Q: What does DFT (PBEsol) give for TiMoSi2 [Imm2]?
A: The formation energy is -0.5 eV/atom.

Task: estimate the rev-vdW-DF2 result for hexagonal MoSiC2 [No. 186] (remark: doubtful: it includes the strain energy of another functional's geometry).
Answer: formation energy 0.2 eV/atom

Task: estimate the DFT (PBEsol) result for L21 Co2ZnGe.
Answer: formation energy -0.2 eV/atom

Task: estimate the r2SCAN meta-GGA result for monoclinic NbVO5 [No. 9] (remark: doubtful: it includes the strain energy of another functional's geometry).
Answer: formation energy -2.7 eV/atom

Q: What does DFT (PBE) give for tetragonal ordered Ca2TiSi0.5Ge0.5O6 [No. 139] (remark: doubtful: it includes the strain energy of another functional's geometry)?
A: The formation energy is -2.8 eV/atom.

Q: What does PET-OMat-S (machine-learned potential) give for cubic K2AgSbCl6?
A: The formation energy is -1.4 eV/atom.

Q: What does PET-OMat-S (machine-learned potential) give for a sheet of PbBr2 [R-3m] (1 layer) (remark: doubtful: it includes the strain energy of another functional's geometry)?
A: The formation energy is -1.1 eV/atom.

Task: estimate the MS2 result for rosiaite-type PbSb2O6 (remark: doubtful: it includes the strain energy of another functional's geometry).
Answer: formation energy -1.5 eV/atom

Task: estimate the SevenNet-0 (machine-learned potential) result for monoclinic YInO3 [No. 12].
Answer: formation energy -2.5 eV/atom

Task: estimate the optB88-vdW result for trigonal ScInSe3 [No. 156] (remark: doubtful: it includes the strain energy of another functional's geometry).
Answer: formation energy -1.1 eV/atom

Task: estimate the MACE-MPA-0 (machine-learned potential) result for orthorhombic NbWGeSi3 [No. 38].
Answer: formation energy -0.3 eV/atom

Q: What does DFT (PBEsol) give for tetragonal TlSe [No. 140]?
A: The formation energy is -0.2 eV/atom.
When it is measured, the formation enthalpy is -61.1 kJ/mol (tetragonal, 298 K).

Q: What does r2SCAN+rVV10 give for a sheet of monoclinic MoSeTe [No. 8] (1 layer)?
A: The formation energy is -0.4 eV/atom.

Q: What does r2SCAN+rVV10 give for monoclinic HfZrTiNi3Sn3 [No. 8] (remark: doubtful: it includes the strain energy of another functional's geometry)?
A: The formation energy is -0.7 eV/atom.

Task: estimate the optB88-vdW result for monoclinic ordered Sn0.5Ge0.5O2 [No. 3] (remark: doubtful: it includes the strain energy of another functional's geometry).
Answer: formation energy -1.4 eV/atom

Task: estimate the DFT (PBEsol) result for trigonal Cs3SnPb2Br9 [No. 164].
Answer: formation energy -1.4 eV/atom

Task: estimate the DFT (PBE) result for trigonal ordered RuNiSi0.5Ge0.5 [No. 156].
Answer: formation energy -0.3 eV/atom

Q: What does PET-OMat-S+D3(BJ) (machine-learned potential) give for a sheet of orthorhombic ordered Zr0.75Ti0.25Se2 [No. 25] (1 layer)?
A: The formation energy is -1.1 eV/atom.

Task: estimate the revPBE+D3(BJ) result for trigonal ordered Si0.25Ge0.75O2 [No. 156].
Answer: formation energy -1.6 eV/atom

Q: What does DFT (PBE) give for hexagonal Sr6GaN5 [No. 193]?
A: The formation energy is -0.6 eV/atom.

Task: estimate the DFT (PBEsol) result for tetragonal ordered In0.75Ga0.25Te [No. 121].
Answer: formation energy -0.3 eV/atom

Q: What does DFT (PBEsol) give for trigonal Zn2AsI [No. 156]?
A: The formation energy is -0.3 eV/atom.

Q: What does PET-OMAD-S (machine-learned potential) give for rhombohedral LiGaSe2 [No. 160]?
A: The formation energy is -0.8 eV/atom.

Task: estimate the PET-OMat-S (machine-learned potential) result for orthorhombic TiWSi4 [No. 22].
Answer: formation energy -0.4 eV/atom